Calculated properties

crystal	space group	system	functional	remark	result
gaseous LaCl3(NH3)	-	name: amminetrichlorolanthanum	G0W0@ωB97X-D3(BJ)//ωB97X-D3(BJ)	not checked against measurements	binding energy of occupied level 7 counted down from the HOMO, degenerate levels counted once 23.4 eV; binding energy of occupied level 8 counted down from the HOMO, degenerate levels counted once 26.5 eV; binding energy of occupied level 9 counted down from the HOMO, degenerate levels counted once 26.9 eV; binding energy of occupied level 10 counted down from the HOMO, degenerate levels counted once 30.0 eV
ordered Ga₀.₈₇₅Al₀.₁₂₅As	F-43m, cubic	iron replacing aluminum, alloy with ordered site occupancies	DD-RSH-CAM	-	closest iron–arsenic distance, charge state 0 2.47 angstrom; Fe displacement from the ideal lattice site, charge state 0 0.02 angstrom; closest iron–arsenic distance, charge state -1 2.49 angstrom; Fe displacement from the ideal lattice site, charge state -1 0.02 angstrom
reaction Ru(C₂H₅)Cl(CO)₃* + H* → RuCl(CO)₃* + C₂H₆* on the Al/Ru-terminated RuAl(110) surface	-	-	rev-vdW-DF2	-	transition-state Ru–C bond length for the bond being broken 3.79 angstrom; C-H bond length in the transition state (forming bond) 3.01 angstrom; ν_imag of the transition state (magnitude, slab frozen) 95 cm-1; net charge on the adsorbate at the saddle point (Bader partitioning) -2.77 e; ZPE correction to Ea,fwd -0.11 eV
As₂Se₃ glass	-	reaction Se-Se + H2O → Se-OH + H-Se of one molecule with one Se-Se bond, at one 2.46 Å bond picked for a low transition state, with the attacked Se bonded to 1 As and 1 Se, and the leaving Se to 1 As and 1 Se at an angle of 80° to the bond, at the transition state	r²SCAN+rVV10	a learned potential made the glass	imaginary frequency ωi of the unstable mode in an otherwise rigid glass 125 cm-1; distance of the leaving Se from the Se under attack 3.67 angstrom; Se(attacked)–O(molecule) distance 2.04 angstrom; distance between the attacking molecule's oxygen and the transferring hydrogen 1.62 angstrom; d(Se_leaving–H_transferred) 1.53 angstrom
antipolar orthorhombic (Pbca) ZrO2 with N on 3.12% of the anion sites and F on 3.12% of the anion sites	-	stress-free, Zr32O60N2F2 cell	DFT-LDA	not checked against measurements	ΔE vs. Pca2_1 -14.0 meV per formula unit
individual zinc atom adsorbed on Si(111) whose outermost atoms are each terminated by one chlorine atom	-	-	r²SCAN+rVV10	-	closest Cl separation at the diffusion saddle point (lowest-barrier hop) 3.50 angstrom; perpendicular height at the transition state for the most favourable hop, referenced to the clean surface's highest atom 3.06 angstrom; q_Bader at the saddle point of the easiest hop 0.03 e; size of the adatom's Hirshfeld spin moment at the activated state of the easiest hop 0.00 Bohr magnetons
wurtzite AlN with Zn on 16.7% of the cation sites and Ti on 16.7% of the cation sites	-	(0001) film at +1% biaxial strain, one quasi-random Al32Zn8Ti8N48 cell, lowest unconstrained path found for polarization reversal in 48 formula units	GGA-PBEsol	not checked against measurements	polarization switching barrier 71.2 meV per formula unit
a (001) superlattice of perovskite CaTiO3 and CaZrO3	-	1 and 1 cation planes in turn, stress-free, space group P21, pseudocubic axes a ≤ b	GGA-PBEsol	the same calculation in PBEsol on the r2SCAN+rVV10 structure missed its lab check	electronic dielectric constant along a 5.13; high-frequency dielectric constant along b 5.19; electronic (ion-clamped) permittivity along c 5.28
surface reaction Ru(acac)2(CO)₂* -> Ru(acac)(CO)₂* + acac* on the (10-15) surface of Ru precovered with 5.9 CO per nm²	-	1.69 nm² cell, acac: acetylacetonate	optB88-vdW//rev-vdW-DF2	the same calculation in rev-vdW-DF2 missed its lab check on clean surfaces' barriers; any barrier to entering the layer is left out; DFT didn't follow the whole path	transition-state energy referenced to the vapor-phase reactant -1.68 eV
acid–base equilibrium [Ga(C₃H₄N₂)₂(H₂O)₄]³⁺ ⇌ H⁺ + [Ga(C₃H₄N₂)₂(OH)(H₂O)₃]²⁺ in aqueous medium	-	ligand, in any protonation state: imidazole	ωB97M-V/C-PCM//B3LYP-D4 with no outer waters and a literature proton hydration energy	the same calculation in ωB97M-V/SMD missed its lab check	dissociation constant (pKa, 25 °C) -8.5
Si substituting for Zr in amorphous ZrB₂	-	mean value over the sites sampled	PBEsol on r²SCAN geometries	not checked against measurements; a learned potential made the glass	substitution energy relative to bulk Si and bulk Zr 2.85 eV
reaction ScCp2Cl* → ScCpCl* + (Cp)* on Al/Sc-terminated Al3Sc(111) precovered with 10.3 Sc per nm²	-	A = 2.03 nm²	harmonic transition-state theory on r²SCAN+rVV10//rev-vdW-DF2	the same calculation in rev-vdW-DF2 missed its lab check on clean surfaces' barriers; may include the slab's own magnetism; the program warned about an electronic state; DFT didn't follow the whole path; may be too fast, as any rise to the separated fragments isn't counted	common logarithm of the reaction probability per molecule striking the surface from the gas at 300 °C 0.0
amorphous In-Ga-Zn-O (In:Ga:Zn = 4:1:1)	-	O atom (bonded to 2 In and 1 Zn at 1.86 to 2.15 Å), non-defective cell, melt-quench realization 6	HSE06 on r²SCAN geometries	such values missed their lab check; a learned potential made the glass	electric quadrupole coupling constant C_Q of the O-17 nucleus 4.73 MHz
amorphous In-Ga-Zn oxide (In:Ga:Zn = 4:2:3)	-	O atom (bonded to 1 In and 3 Zn; 2.91 Å from the defect) at interstitial H (charge -1; as H on metal; nearest metals Zn at 1.6 Å, In at 2.0 Å, Zn at 2.7 Å, Zn at 2.8 Å and Zn at 3.1 Å)	r2SCAN meta-GGA	such values missed their lab check; a learned potential made the glass; usually not the lowest form at this charge; includes a lasting rearrangement of the glass	electric quadrupole coupling constant C_Q of the O-17 nucleus 1.56 MHz; EFG tensor asymmetry 0.58
tetragonal GeO₂	-	niobium replacing germanium, overall spin moment 0 μB when the defect charge is +1, 1 μB when it is 0	HSE06 hybrid DFT	such energies were too low in their lab check	vertical emission energy for recombination of a conduction band electron with the defect in charge state +1 0.09 eV; vertical electron photoionization energy of the defect in charge state 0 1.71 eV; vertical emission energy for radiative capture of a hole by the defect in charge state 0 2.07 eV; vertical optical transition energy for hole ionization at q = +1 3.69 eV
hydroxylated wurtzite ZnO(0001) (5.6 bridging OH/nm²)	-	C atom (in C3H10NOSn; bonded to 3 H and Sn) of the adsorbed product of the step O-SnMe(NMe2)2* + H2O → O-SnMe(NMe2)(OH)* + HNMe2 (earlier: SnMe(NMe2)3 binds at O-H and loses NMe2 as HNMe2), adsorption density 0.92 nm⁻²	r²SCAN on r²SCAN+rVV10 geometries	the slab has an unscreened polarization field; the product may have lower forms	ground-state Bader charge of C -0.41 e; Bader charge of C with the core hole (hole charge included) -1.22 e; adsorbate's uptake of Bader electrons in response to core ionisation (overstates the charge transfer) 0.26
Mo₂C	Pbcn, orthorhombic	tin replacing molybdenum	RPBE on r²SCAN geometries	not checked against measurements	solution energy of Sn relative to bulk Sn and bulk Mo 3.12 eV
reaction Pt(CH3)2(CO)2* → Pt(CH3)2(CO)* + CO* on Si-terminated PtSi(011) (axes b < a < c) precovered with 5.7 Cl per nm²	-	A = 1.58 nm²	optB88-vdW//rev-vdW-DF2	the same calculation in rev-vdW-DF2 missed its lab check on clean surfaces' barriers; the surface itself rearranges	Ea from the adsorbed reactant 1.20 eV
bare amorphous Al2O3	-	ligand transfer O* + NbCl5 → O-NbCl4* + Cl*, which hands Cl to a top Al atom (originally bonded to 3 O), 1.11 nm² cell	ωB97M-V//r²SCAN+rVV10	not checked against measurements; a higher saddle may lie on the way; a ligand has nearly transferred in the adsorbed state; one patch of a glass that a learned potential made	E(TS) − E(adsorbed state) 0.79 eV
(2×1)-reconstructed Ge(100) surface with each dimer atom capped by a single H	-	etch step (*Ge)Ge(OH)3 + H2O(g) → *GeH + Ge(OH)4(g) (H2O breaking the last Ge-Ge back bond; once the site has reacted with 2 H2O), in-plane cell area of 1.28 nm²	transition-state theory on HSE06-D3(BJ)//r²SCAN+rVV10	r2SCAN+rVV10 missed its lab check on barriers	log10 reaction rate (s⁻¹ per free site, from gas, 1 Torr, 25 °C) -19.5; log10 reaction rate (s⁻¹ per free site, from gas, 1 Torr, 250 °C) -10.3; log10 reaction rate (s⁻¹ per free site, from gas, 1 Torr, 600 °C) -5.3; log10 of the elementary-step rate constant in s⁻¹ from the adsorbed state at T = 25 °C -15.9; log10 of the elementary-step rate constant in s⁻¹ from the adsorbed state at T = 250 °C -4.1; log10 of the elementary-step rate constant in s⁻¹ from the adsorbed state at T = 600 °C 2.2
pristine MgO(100)	-	ordered monolayer of the thiol C8H18S (R-SH → RS* + H*, R = octyl, H* on a surface anion), 4.55 molecules per square nanometre, with 2 in the computational cell	BEEF-vdW on rev-vdW-DF2 geometries	this kind of calculation missed its lab check; such changes were mostly too negative; protons moved, so the layer isn't quite the equation's product	work function change upon coating (vacuum level shift, no band bending) 0.76 eV
elementary step CHNH* → CNH* + H* on the Al/Cu-terminated η2-CuAl(001) surface, with cell axes ordered b < c < a	-	-	r²SCAN+rVV10//rev-vdW-DF2	not checked against measurements	reaction energy for separately adsorbed reactants and products 1.27 eV
zinc blende BN	-	copper replacing boron, charge 0, spin 1, about C2v symmetry, nucleus: B with 4 N at 1.53 to 1.57 Å, 2.65 Å from the atom with the most spin, mean of 4 alike	HSE06 hybrid DFT	-	boron-11 quadrupole coupling constant (QCC) -0.21 MHz; asymmetry parameter of the electric-field-gradient (EFG) tensor 0.10; spin density integrated over the atom's Voronoi cell -0.004 electrons; s-orbital spin population in the atom's PAW sphere -0.002 electrons; p contribution to the site's PAW-sphere spin magnetisation -0.007 electrons
the reaction H2O* → OH* + H* on Rh(211) precovered with 1.7 hfac per nm²	-	1.78 nm² cell, hfac: hexafluoroacetylacetonate	harmonic transition-state theory on r²SCAN+rVV10//rev-vdW-DF2	the same calculation in rev-vdW-DF2 missed its lab check on clean surfaces' barriers; the layer has a lower arrangement that the search missed; counts from the reactant's rearranged layer; the search may have missed a lower arrangement of the layer; any barrier to entering the layer is left out; the slab's lower magnetic state isn't used	log10(sr) at 300 °C, with sr the reactive sticking coefficient without blocking by the layer -1.8
the gas-phase reaction Mo(CO)5 + SiH(OSiH3)3 → MoH(Si(OSiH3)3)(CO)5	-	second reactant: a molecular model of a hydride; surface modeled: silica	PW6B95-D3(BJ)//ωB97X-D3(BJ)	not checked against measurements; the saddle lies below the product; a lower saddle may exist; part of the path wasn't followed, so the barrier may be higher	enthalpy of the singlet transition state relative to the separated reactants at 298 K -79.1 kJ mol⁻¹
fluorinated m-HfO₂(-111) slab with 18.3 F atoms per nm² of surface	-	Al atom (bonded to 2 C, and to F of the surface) of intact adsorbed AlMe3, adsorption density 0.76 nm⁻²	r²SCAN ΔSCF on r²SCAN+rVV10 geometries	its lab check passed, but had no case like this; the surface is metastable, as it has a lower form; partly dissociated, with a bond stretched by over 18%; its calibration, in a metal, may not carry over; at best metastable, as a reacted form is lower; a bond of the surface opens	binding energy Eb of the aluminum 2p3/2 level with respect to the vacuum level of the surface without adsorbates (calibrated to one measured line) 80.42 eV
zincblende GaN with 8.33% Cr cation substitution	-	unstressed, disorder represented by a single Ga₄₄Cr₄N₄₈ quasirandom cell	r2SCAN meta-GGA	not checked against measurements	unit-cell dimension a 4.503 angstrom
wurtzite BeO	-	iron replacing beryllium	r2SCAN meta-GGA	-	Bader charge of the Fe atom in charge state +2 1.88 e; Bader charge of the Fe atom in charge state +1 1.77 e; Bader charge of the Fe atom in charge state 0 1.35 e; Bader charge of the Fe atom in charge state -1 0.77 e; Bader charge of the Fe atom in charge state -2 0.09 e; Bader charge of the Fe atom in charge state -3 -0.67 e
[Sn(NO₃)₂(H₂O)₂](aq)	-	roughly pentagonal pyramidal, singlet, ligand bound by 4 O; ligand, in any protonation state: nitrate	ωB97M-V/SMD//B3LYP-D4 with no outer waters	-	minimum ligand O–Sn bond order (Wiberg) 0.12; largest Sn–O(ligand) Wiberg bond index 0.35; Sn–O(water) Wiberg bond order 0.22
wurtzite AlN with Be on 16.7% of the cation sites and Si on 16.7% of the cation sites	-	stress-free, one quasi-random Al32Be8Si8N48 cell, uniform polarization reversal through the layered hexagonal structure	r²SCAN+rVV10	-	volume per cation at the transition state 18.46 Å^3; axial ratio c/a at the transition state 1.298; calculated band gap (at the transition state) 3.5 eV
bare Ta(110) surface	-	Cl atom (in Cl4Ta; bonded to Ta, and to 2 Ta of the surface; one of 2 alike) of the adsorbed product of the step TaCl5 → TaCl4* + Cl*, adsorption density 0.81 nm⁻²	RPBE ΔSCF on r²SCAN+rVV10 geometries	its lab check passed, but had no case like this; the product may have lower forms	EB(Cl 2p3/2) (EF = 0, calibrated to one experimental line) 199.71 eV
Hf₀.₂₅Zr₀.₇₅O₂ (polar orthorhombic Pca2₁) doped with Ca on 6.25% of the cation sublattice and charge-balanced by vacancies on 3.12% of O sites	-	unstressed, disorder represented by a single Zr₂₃Hf₇Ca₂O₆₂ quasirandom cell	HSE06 hybrid DFT	not checked against measurements	unit-cell dimension a 5.270 angstrom; b-axis length 5.057 angstrom; c-axis lattice parameter 5.118 angstrom